Within HSE06, MgCd₃Zn₂Se₆ (No. 156) (ε_biax = +1.6% in the (112̄0) plane) is found to have a lattice constant a of 4.247 Å, a lattice constant c of 21.11 Å, a density of 4.943 g/cm³, a mean distance to the nearest neighbour of 2.575 Å, a shortest distance from Se to its first shell of neighbours of 2.490 Å and a longest distance from Se to its first shell of neighbours of 2.682 Å. 1T-PdSe2 (P-3m1) was studied in r2SCAN+D3(BJ), where its lattice constant a equals 3.747 Å, its lattice constant c equals 4.868 Å, its density equals 7.415 g/cm³ and its mean distance to the nearest neighbour equals 2.521 Å. Experimentally, PdSe2 (distorted pyrite-type orthorhombic, Pbca) has a density of 6.77 g/cm³.